- a rearranged form of bare β-Si3N4(0001), after replacing 5.3 N per nm² by 3 F each, 1.50 nm² cell: HSE06//r2SCAN+rVV10 (remark: a rebuilt layer, which a real surface needn't reach) VBM of the upper half of the slab vs. vacuum -8.92 eV, CBM of the slab's upper half vs. vacuum -2.18 eV
- AlN (10-10) surface, bare before adsorption, with 6.5 × 10¹⁴ F atoms/cm² adsorbed, surface area of 0.93 nm² per cell: r2SCAN+rVV10 (remark: a rebuilt layer, which a real surface needn't reach) VBM of the upper half of the slab vs. vacuum -6.23 eV, CBM of the slab's upper half vs. vacuum -3.81 eV
- initially bare amorphous HfO2, after adsorbing 7.5 HBr per nm², 1.20 nm² cell: HSE06//r2SCAN+rVV10 (remark: a rebuilt layer, which a real surface needn't reach; one patch of a glass that a learned potential made) VBM of the upper half of the slab vs. vacuum -8.08 eV, CBM of the slab's upper half vs. vacuum -3.34 eV
- HCl/hydroxylated In2O3(111) (bixbyite, 0.6 HCl per nm² adsorbed on a surface with 3.4 bridging OH per nm²), surface area of 1.78 nm² per cell: r2SCAN+rVV10 (remark: a rebuilt layer, which a real surface needn't reach) VBM of the upper half of the slab vs. vacuum -6.10 eV, CBM of the slab's upper half vs. vacuum -4.33 eV
- initially clean bixbyite Y2O3(111) after adsorption of 6.2 HF/nm², surface area of 1.94 nm² per cell: r2SCAN+rVV10 (remark: a rebuilt layer, which a real surface needn't reach) VBM of the upper half of the slab vs. vacuum -5.42 eV, CBM of the slab's upper half vs. vacuum -1.06 eV
- fluorinated rutile SnO2(110), with 4.7 terminal F and 4.7 bridging F per nm², after replacing 2.3 O per nm² by 2 F each, 1.29 nm² cell: HSE06//r2SCAN+rVV10 (remark: a rebuilt layer, which a real surface needn't reach; sensitive to the slab's thickness) VBM of the upper half of the slab vs. vacuum -10.91 eV, CBM of the slab's upper half vs. vacuum -8.02 eV
- Si0.5Ge0.5(100)-(2×1):Cl surface (one Cl on each dimer atom) with 0.8 O per nm² then adsorbed, surface area of 1.23 nm² per cell: HSE06//r2SCAN+rVV10 (remark: a rebuilt layer, which a real surface needn't reach; one random arrangement of the alloy; r2SCAN+rVV10 missed its lab check on level shifts) VBM of the upper half of the slab vs. vacuum -6.63 eV, CBM of the slab's upper half vs. vacuum -4.77 eV
- Si(111) with one Cl on every top Si atom after Cl→F exchange of 7.8 per nm², surface area of 1.15 nm² per cell: HSE06//r2SCAN+rVV10 (remark: r2SCAN+rVV10 missed its lab check on level shifts) VBM of the upper half of the slab vs. vacuum -7.07 eV, CBM of the slab's upper half vs. vacuum -5.47 eV